First-principles data

| Crystal | Symmetry | System | Method | Remark | Result |
|---|---|---|---|---|---|
| Ba2NiPt2 | P-3m1 | - | PBEsol | - | elastic stiffness coefficient c33 26.62 GPa; elastic stiffness coefficient c44 1.94 GPa; highest Gamma-point phonon wavenumber of the calculated cell 223.2 1/cm; mixing enthalpy with respect to P3̄m1 Ba₂Ni₃ and P3̄m1 Ba₂Pt₃ -36.35 meV/atom; ν_VRH 0.293 |
| CaTeF₆ | C2/m | - | PBEsol | - | crystallographic density Dx 2.919 g/cm³; nearest-neighbor distance averaged over all atoms 2.099 Å; cell parameter a 10.54 Å; b-axis length 6.115 Å; cell parameter along the c axis 6.088 Å; conventional unit-cell parameter β 125.3 ° |
| PdNb₅ | Cmmm | under biaxial strain of +1% in the (010) plane | PBEsol | without LO-TO splitting | maximum zone-center phonon frequency (no LO-TO splitting) 232 1/cm |
| PbBaSe₂ | P4/mmm | - | rSCAN | - | formation enthalpy -1.49 eV per atom |
| VK₂Br₃F | Immm | with the lattice vectors of K₂VCl₃F | PBEsol | - | lowest optical phonon frequency at Γ (imaginary shown as negative) -43.77 1/cm |
| ZnPtGe₄N₄ | P4₂/mcm | - | N12-SX | - | calculated Eg^dir 2.636 eV |
| HfHgLaAs₃ | P2₁/m | - | r²SCAN-L | - | N(E) within ~0.4 eV of EF 0.238 states/eV per atom |
| AlBa₂O₃Br | P4/nmm | - | PBEsol | - | Debye temperature derived from elastic moduli 277.1 K |
| Au₅Nb | Cmmm | - | optB88-vdW | - | calculated Eg 0.00 eV |
| AuTiZr₂ | P4/mmm | under biaxial strain of -1.6% in the (100) plane | HSE06 | - | calculated Eg 0.00 eV |
| ScCuMnGe2 | I-4m2 | - | HSE06 | doubtful; without LO-TO splitting | maximum zone-center phonon frequency (no LO-TO splitting) 291 1/cm |
| Mg₃STe₂ | P3̄m1 | under biaxial strain of -1% in the (101̄0) plane | PBEsol | - | lowest optical phonon frequency at Γ (imaginary shown as negative) 68.74 1/cm |
| Pb₂SbAsO₄I₂ | Amm2 | - | r²SCAN | - | crystallographic density Dx 7.121 g/cm³; nearest-neighbor distance averaged over all atoms 2.378 Å; cell parameter a 5.439 Å; b-axis length 5.769 Å; cell parameter along the c axis 13.81 Å; Sb–neighbour distance averaged over the 4 closest atoms 2.110 Å |
| SnSc₂O₅ | Cmc2₁ | - | r²SCAN+rVV10 | - | electron effective mass 0.50 m_0 |
| GaScN₂ | Pmn2₁ | - | HSE06 | - | calculated Eg^dir 3.813 eV |
| AuNCO | Cmcm | - | HSE06+D3 | - | calculated Eg 2.29 eV |